Calculated properties

formula, system, method, remark, result
an N dangling bond (backed by two Si) near the interface of Si4O5N2 on Si(001), "4.6 Å into the amorphous Si4O5N2 from interface 2, total charge 0, reaction: N• + H2 → N-H + H", HISS, one path at one site in one model; not checked against measurements, apparent activation energy relative to the separated neutral dangling bond and gas-phase H2 0.38 eV; energy change from the isolated neutral dangling bond and gaseous H2 to the final state -0.53 eV; ΔE_rxn (separated reactants → separated products) -0.53 eV
near-interface Ge dangling bond with two Si and one Ge back-bonds at SiO2 on strain-relaxed Si0.5Ge0.5(001), "0.5 Å into the Si0.5Ge0.5 from interface 2, total charge 0, reaction: Ge• + H2 → Ge-H + H", r2SCAN+rVV10, "one path at one site in one model; the released atom ends up bonded, not free; the same calculation in HSE06 missed its lab check", apparent activation energy relative to the separated neutral dangling bond and gas-phase H2 0.84 eV; energy change from the isolated neutral dangling bond and gaseous H2 to the final state -0.08 eV; ΔE_rxn (separated reactants → separated products) 1.31 eV
an N dangling bond (backed by three Ga) near the interface of Si3N4 on the polar faces of GaN, "0.8 Å into the GaN from interface 2, the N face, (000-1), of GaN against Si3N4, total charge 0, reaction: N• + H2 → N-H + H", RPBE, "one path at one site in one model; the released atom ends up bonded, not free; no saddle lies above both ends; not checked against measurements", apparent activation energy relative to the separated neutral dangling bond and gas-phase H2 0.78 eV
C dangling bond back-bonded to three Si atoms near the Al2O3/4H-SiC(0001) interface, "0.9 Å into the 4H-SiC from interface 2, the C face, (000-1), of 4H-SiC against Al2O3, total charge 0, reaction: C• + H2 → C-H + H", r2SCAN+rVV10, "one path at one site in one model; the released atom ends up bonded, not free; the same calculation in HSE06 missed its lab check", apparent activation energy relative to the separated neutral dangling bond and gas-phase H2 0.79 eV; ΔE_rxn (separated reactants → separated products) 0.40 eV
dangling bond of O3≡Si• type near the SiO2/Si0.75Ge0.25(110) interface (Si0.75Ge0.25 strained to Si), "4.3 Å into the amorphous SiO2 from interface 2, total charge 0, reaction: Si• + H2 → Si-H + H", RPBE, one path at one site in one model; no saddle lies above both ends; the same calculation in HSE06 missed its lab check, apparent activation energy relative to the separated neutral dangling bond and gas-phase H2 0.93 eV
an N dangling bond (backed by two Si) near the interface of Si3N4 on Si(001), "3.3 Å into the amorphous Si3N4 from interface 1, total charge 0, reaction: N• + H2 → N-H + H", LC-ωPBE, "one path at one site in one model; the bonds that change differ from those named; an end point may not be fully relaxed; more than one step, with one saddle converged; not checked against measurements", apparent activation energy relative to the separated neutral dangling bond and gas-phase H2 0.63 eV
interfacial Si dangling bond with two Si and one Ge neighbours at HfO2/SiO2 on Si0.75Ge0.25(001) coherently strained to Si, "0.4 Å into the Si0.75Ge0.25 from interface 1, the upper (001) face of Si0.75Ge0.25 against SiO2, total charge 0, reaction: Si• + H2 → Si-H + H", RPBE, "one path at one site in one model; the released atom ends up bonded, not free; a higher saddle may be missing; the same calculation in HSE06 missed its lab check", apparent activation energy relative to the separated neutral dangling bond and gas-phase H2 1.43 eV
Si dangling bond back-bonded to three C atoms near the SiO2/4H-SiC(1-100) interface, "0.2 Å into the 4H-SiC from interface 1, total charge 0, reaction: Si• + H2 → Si-H + H", HISS, one path at one site in one model; a doubtful saddle; no saddle lies above both ends; the same calculation in HSE06 missed its lab check, apparent activation energy relative to the separated neutral dangling bond and gas-phase H2 0.93 eV
three-Al-backed N dangling-bond trap near the Al2O3-on-Al0.25Ga0.75N(0001) interface, "1.1 Å into the Al0.25Ga0.75N from interface 2, the N face, (000-1), of Al0.25Ga0.75N against Al2O3, total charge 0, reaction: N• + H2 → N-H + H", DFT-HSE06, "one path at one site in one model; the H2 is bound to the site; the released atom ends up bonded, not free; a doubtful saddle; no saddle lies above both ends; not checked against measurements", apparent activation energy relative to the separated neutral dangling bond and gas-phase H2 0.60 eV
near-interface Ge DB (three O back bonds) in nitrided GeO2 on Ge(001), "5.1 Å into the amorphous GeO2 from interface 1, total charge 0, reaction: Ge• + H2 → Ge-H + H", DFT-r2SCAN, one path at one site in one model; a doubtful saddle; no saddle lies above both ends; not checked against measurements, apparent activation energy relative to the separated neutral dangling bond and gas-phase H2 1.03 eV
an N dangling bond (backed by three Ga) near the interface of SiO2 on the polar faces of GaN, "0.8 Å into the GaN from interface 2, the N face, (000-1), of GaN against SiO2, total charge 0, reaction: N• + H2 → N-H + H", LC-ωPBE, one path at one site in one model; not checked against measurements, apparent activation energy relative to the separated neutral dangling bond and gas-phase H2 0.75 eV; energy change from the isolated neutral dangling bond and gaseous H2 to the final state -0.20 eV; ΔE_rxn (separated reactants → separated products) -0.48 eV
an N dangling bond (backed by three Ga) near the interface of Al2O3 on GaN(0001), "1.1 Å into the GaN from interface 2, the N face, (000-1), of GaN against Al2O3, total charge 0, reaction: among the atoms of N• + H2, a step that breaks N-H and forms N-H", HISS, one path at one site in one model; a more direct path may be much lower; the dangling bond's spin starts on another atom; not checked against measurements, apparent activation energy relative to the separated neutral dangling bond and gas-phase H2 0.80 eV
a Ga dangling bond (backed by three N) near the interface of HfO2 on GaN(0001), "0.7 Å into the GaN from interface 1, the Ga face, (0001), of GaN against HfO2, total charge 0, reaction: Ga• + H2 → Ga-H + H", DFT-HSE06, "one path at one site in one model; the released atom ends up bonded, not free; a doubtful saddle; no saddle lies above both ends; not checked against measurements", apparent activation energy relative to the separated neutral dangling bond and gas-phase H2 1.18 eV
a Ge dangling bond (backed by three Ge) near the interface of HfO2 on Ge(001), "0.7 Å into the Ge from interface 2, the lower (001) face of Ge against HfO2, total charge 0, reaction: Ge• + H2 → Ge-H + H", LC-ωPBE, "one path at one site in one model; the released atom ends up bonded, not free; an end point may not be fully relaxed; may include a change elsewhere in the stack; more than one step, with one saddle converged; not checked against measurements", apparent activation energy relative to the separated neutral dangling bond and gas-phase H2 1.13 eV
a Si dangling bond (backed by three Si) near the interface of HfO2/SiO2 on Si(001), "0.6 Å into the Si from interface 4, the lower (001) face of Si against SiO2, total charge 0, reaction: Si• + H2 → Si-H + H", LC-ωPBE, "one path at one site in one model; the released atom ends up bonded, not free; an end point may not be fully relaxed; more than one step, with one saddle converged; the same calculation in HSE06 missed its lab check", apparent activation energy relative to the separated neutral dangling bond and gas-phase H2 1.35 eV
near-interface N dangling bond back-bonded to two Si for Si3N4 on polar Al0.25Ga0.75N faces, "3.3 Å into the amorphous Si3N4 from interface 2, the N face, (000-1), of Al0.25Ga0.75N against Si3N4, total charge 0, reaction: N• + H2 → N-H + H", RPBE, "one path at one site in one model; the released atom ends up bonded, not free; more than one step, with one saddle converged; not checked against measurements", apparent activation energy relative to the separated neutral dangling bond and gas-phase H2 1.37 eV
Ga dangling bond with two As and one O back-bond near the Al2O3/cation-terminated In0.5Ga0.5As(001) interface, "0.5 Å into the In0.5Ga0.5As from interface 2, the lower cation-terminated (001) face of In0.5Ga0.5As against Al2O3, total charge 0, reaction: Ga• + H2 → Ga-H + H", DFT-r2SCAN, "one path at one site in one model; the released atom ends up bonded, not free; not checked against measurements", apparent activation energy relative to the separated neutral dangling bond and gas-phase H2 0.98 eV; ΔE_rxn (separated reactants → separated products) 1.65 eV
Si dangling bond back-bonded to two Si and one O near the HfO2/Si(001) interface, "0.4 Å into the Si from interface 1, the upper (001) face of Si against HfO2, total charge 0, reaction: Si• + H2 → Si-H + H", HISS, "one path at one site in one model; the released atom ends up bonded, not free; an end point may not be fully relaxed; more than one step, with one saddle converged; the same calculation in HSE06 missed its lab check", apparent activation energy relative to the separated neutral dangling bond and gas-phase H2 0.95 eV
"unsaturated bond on a Si atom bonded to three O atoms, close to the interface of SiO2 on Si(110)", "4.3 Å into the amorphous SiO2 from interface 2, total charge 0, reaction: Si• + H2 → Si-H + H", DFT-HSE06, one path at one site in one model; this method missed its lab check, apparent activation energy relative to the separated neutral dangling bond and gas-phase H2 0.59 eV; ΔE_rxn (separated reactants → separated products) 0.28 eV